Relaxed structures from a DFT study of SiH2I2 adsorbed on Si-terminated NiSi2(111) precovered with 15.6 Ni per nm²

They can include metastable forms and reference structures, such as a clean host or a free molecule. Learned potentials proposed many of the starting structures, and made any amorphous part.

A slab (H2I2Ni54Si73), relaxed in rev-vdW-DF2 with the first 54 atoms held:
131
Lattice="11.5344 0 0 -5.7672 9.9891 0 0 0 30" pbc="T T F"
Si 0 2.22 6
Si 3.845 2.22 6
Si 7.69 2.22 6
Si -1.922 5.55 6
Si 1.922 5.55 6
Si 5.767 5.55 6
Si -3.845 8.879 6
Si 0 8.879 6
Si 3.845 8.879 6
Ni 1.922 1.11 6.785
Ni 5.767 1.11 6.785
Ni 9.612 1.11 6.785
Ni 0 4.44 6.785
Ni 3.845 4.44 6.785
Ni 7.69 4.44 6.785
Ni -1.922 7.769 6.785
Ni 1.922 7.769 6.785
Ni 5.767 7.769 6.785
Si 0 0 7.57
Si 3.845 0 7.57
Si 7.69 0 7.57
Si -1.922 3.33 7.57
Si 1.922 3.33 7.57
Si 5.767 3.33 7.57
Si -3.845 6.659 7.57
Si 0 6.659 7.57
Si 3.845 6.659 7.57
Si 1.922 1.11 9.139
Si 5.767 1.11 9.139
Si 9.612 1.11 9.139
Si 0 4.44 9.139
Si 3.845 4.44 9.139
Si 7.69 4.44 9.139
Si -1.922 7.769 9.139
Si 1.922 7.769 9.139
Si 5.767 7.769 9.139
Ni 0 0 9.924
Ni 3.845 0 9.924
Ni 7.69 0 9.924
Ni -1.922 3.33 9.924
Ni 1.922 3.33 9.924
Ni 5.767 3.33 9.924
Ni -3.845 6.659 9.924
Ni 0 6.659 9.924
Ni 3.845 6.659 9.924
Si 0 2.22 10.709
Si 3.845 2.22 10.709
Si 7.69 2.22 10.709
Si -1.922 5.55 10.709
Si 1.922 5.55 10.709
Si 5.767 5.55 10.709
Si -3.845 8.879 10.709
Si 0 8.879 10.709
Si 3.845 8.879 10.709
Si -1.908 3.321 12.287
Si 1.935 3.324 12.279
Si 5.782 3.323 12.284
Si 0.013 6.65 12.279
Si -3.828 6.651 12.287
Si 3.859 6.652 12.282
Si -5.752 9.984 12.287
Si -1.909 9.98 12.294
Si 1.937 9.98 12.284
Ni 0.021 2.218 13.047
Ni 3.859 2.221 13.04
Ni 7.697 2.207 13.037
Ni -1.902 5.541 13.047
Ni 1.93 5.539 13.039
Ni 5.783 5.544 13.04
Ni 0.022 8.866 13.039
Ni 3.862 8.873 13.041
Ni -3.838 8.865 13.05
Si 1.943 1.1 13.93
Si 5.774 1.097 13.924
Si 9.625 1.116 13.915
Si 3.86 4.44 13.942
Si 7.714 4.422 13.917
Si -1.906 7.766 13.929
Si 1.944 7.759 13.94
Si 0.004 4.428 13.964
Si 5.775 7.759 13.966
Si 0.034 2.197 15.396
Si 3.865 2.232 15.387
Si 7.679 2.191 15.399
Si 1.914 5.526 15.356
Si 5.824 5.518 15.37
Si -1.914 5.561 15.397
Si -3.843 8.86 15.407
Si 0.037 8.864 15.386
Si 3.858 8.918 15.369
Ni 1.968 1.091 16.172
Ni 5.764 1.086 16.166
Ni 9.625 1.146 16.157
Ni -0.008 4.413 16.237
Ni 7.742 4.391 16.158
Ni 3.864 4.468 16.202
Ni 1.978 7.734 16.201
Ni 5.753 7.742 16.235
Ni -1.894 7.783 16.172
Ni 0.014 2.193 17.615
Ni 3.871 2.245 17.602
Ni 7.683 2.194 17.631
Ni -1.926 5.548 17.616
Ni 1.905 5.518 17.552
Ni 5.835 5.503 17.57
Si 3.899 6.67 17.644
Ni -3.874 8.839 17.63
Ni 0.053 8.862 17.602
Ni 3.849 8.934 17.569
Si -1.899 3.324 18.132
Si 1.929 3.304 18.101
Si -0.001 6.645 18.091
Si -1.913 9.974 18.06
Si 5.773 3.321 18.257
Si 7.684 6.658 18.28
Si 1.935 9.967 18.279
Si 5.781 9.955 18.26
Ni 1.95 1.092 18.71
Ni 5.755 1.085 18.72
Ni 9.628 1.11 18.724
Ni 7.713 4.423 18.724
Ni -1.903 7.773 18.711
Ni 3.824 4.507 18.754
Ni 1.986 7.686 18.752
Ni 5.688 7.708 18.846
Ni 0.02 4.432 18.856
Si 2.824 6.049 20.073
H 3.755 4.564 20.296
H 2.009 7.6 20.294
I 0.789 4.875 21.3
I 4.925 7.266 21.286

A slab (H2I2Ni54Si73), relaxed in rev-vdW-DF2 with the first 54 atoms held:
131
Lattice="11.5344 0 0 -5.7672 9.9891 0 0 0 30" pbc="T T F"
Si 0 2.22 6
Si 3.845 2.22 6
Si 7.69 2.22 6
Si -1.922 5.55 6
Si 1.922 5.55 6
Si 5.767 5.55 6
Si -3.845 8.879 6
Si 0 8.879 6
Si 3.845 8.879 6
Ni 1.922 1.11 6.785
Ni 5.767 1.11 6.785
Ni 9.612 1.11 6.785
Ni 0 4.44 6.785
Ni 3.845 4.44 6.785
Ni 7.69 4.44 6.785
Ni -1.922 7.769 6.785
Ni 1.922 7.769 6.785
Ni 5.767 7.769 6.785
Si 0 0 7.57
Si 3.845 0 7.57
Si 7.69 0 7.57
Si -1.922 3.33 7.57
Si 1.922 3.33 7.57
Si 5.767 3.33 7.57
Si -3.845 6.659 7.57
Si 0 6.659 7.57
Si 3.845 6.659 7.57
Si 1.922 1.11 9.139
Si 5.767 1.11 9.139
Si 9.612 1.11 9.139
Si 0 4.44 9.139
Si 3.845 4.44 9.139
Si 7.69 4.44 9.139
Si -1.922 7.769 9.139
Si 1.922 7.769 9.139
Si 5.767 7.769 9.139
Ni 0 0 9.924
Ni 3.845 0 9.924
Ni 7.69 0 9.924
Ni -1.922 3.33 9.924
Ni 1.922 3.33 9.924
Ni 5.767 3.33 9.924
Ni -3.845 6.659 9.924
Ni 0 6.659 9.924
Ni 3.845 6.659 9.924
Si 0 2.22 10.709
Si 3.845 2.22 10.709
Si 7.69 2.22 10.709
Si -1.922 5.55 10.709
Si 1.922 5.55 10.709
Si 5.767 5.55 10.709
Si -3.845 8.879 10.709
Si 0 8.879 10.709
Si 3.845 8.879 10.709
Si -1.906 3.323 12.292
Si 1.936 3.319 12.278
Si 5.778 3.324 12.292
Si 0.014 6.649 12.284
Si 3.859 6.649 12.284
Si -3.831 6.658 12.28
Si -5.751 9.979 12.282
Si -1.913 9.979 12.283
Si 1.936 9.977 12.287
Ni 0.026 2.209 13.041
Ni 3.847 2.21 13.043
Ni 7.703 2.205 13.038
Ni 1.936 5.531 13.035
Ni -1.912 5.554 13.041
Ni 5.785 5.553 13.042
Ni 0.011 8.867 13.04
Ni 3.859 8.867 13.04
Ni -3.832 8.869 13.056
Si 5.77 1.104 13.919
Si 9.637 1.105 13.917
Si 0.004 4.434 13.918
Si 3.867 4.435 13.917
Si 7.705 4.429 13.92
Si 1.934 7.746 13.912
Si 1.936 1.092 13.973
Si -1.908 7.769 13.967
Si 5.777 7.769 13.965
Si 0.04 2.226 15.385
Si 3.839 2.227 15.385
Si 7.707 2.189 15.39
Si 1.937 5.498 15.388
Si -1.933 5.561 15.389
Si 5.811 5.557 15.388
Si -3.831 8.857 15.395
Si 0.043 8.879 15.376
Si 3.832 8.881 15.376
Ni 1.944 7.707 16.149
Ni 5.764 1.11 16.161
Ni 9.658 1.111 16.159
Ni -0.014 4.449 16.156
Ni 3.897 4.449 16.156
Ni 7.711 4.401 16.16
Ni -1.876 7.794 16.238
Ni 5.758 7.789 16.236
Ni 1.946 1.069 16.251
Ni 0.043 2.235 17.595
Ni 3.836 2.236 17.594
Ni 7.705 2.187 17.61
Ni 1.936 5.497 17.611
Ni -1.931 5.566 17.601
Ni 5.809 5.563 17.6
Ni -3.831 8.86 17.602
Ni 0.056 8.884 17.583
Ni 3.821 8.887 17.583
Si -5.755 9.979 17.991
Si -1.901 9.978 17.982
Si -1.908 3.331 18.116
Si 5.788 3.328 18.125
Si 0.017 6.649 18.089
Si 3.859 6.65 18.075
Si 1.939 3.295 18.325
Si -3.827 6.671 18.275
Si 1.939 9.982 18.313
Ni 5.754 1.108 18.707
Ni 9.655 1.112 18.704
Ni -0.003 4.442 18.711
Ni 3.881 4.445 18.712
Ni 7.705 4.429 18.711
Ni 1.939 7.739 18.698
Ni -1.87 7.77 18.817
Ni 5.742 7.767 18.815
Ni 1.94 1.048 18.891
H 1.984 2.13 19.941
Si 1.933 0.095 20.866
I -1.85 8.449 21.28
I 5.738 8.425 21.282
H 1.929 0.772 22.207
